First-principles data

- SrLaMnTaO6 (Pc): r2SCAN+U phonon cut-off frequency ν_max 759 cm-1, highest longitudinal-optic mode frequency at the Brillouin zone centre 759 cm-1, average phonon frequency 300 cm-1, Debye temperature from the mean phonon frequency 576 K, largest phonon band gap 74 cm-1, zero-point energy (ZPE) 55.9 meV per atom
- cobalt(II) pyrophosphate (P21/c): r2SCAN+U phonon cut-off frequency ν_max 1224 cm-1, highest longitudinal-optic mode frequency at the Brillouin zone centre 1224 cm-1, average phonon frequency 485 cm-1, Debye temperature from the mean phonon frequency 930 K, largest phonon band gap 207 cm-1, zero-point energy (ZPE) 90.1 meV per atom
- Li2NbO3 (C2/m): DFT (r2SCAN) phonon cut-off frequency ν_max 762 cm-1, highest longitudinal-optic mode frequency at the Brillouin zone centre 762 cm-1, average phonon frequency 364 cm-1, Debye temperature from the mean phonon frequency 698 K, largest phonon band gap 0 cm-1, zero-point energy (ZPE) 67.7 meV per atom
- BiAsO3 (P21/c): r2SCAN+rVV10 phonon cut-off frequency ν_max 752 cm-1, highest longitudinal-optic mode frequency at the Brillouin zone centre 752 cm-1, average phonon frequency 314 cm-1, Debye temperature from the mean phonon frequency 602 K, largest phonon band gap 47 cm-1, zero-point energy (ZPE) 58.4 meV per atom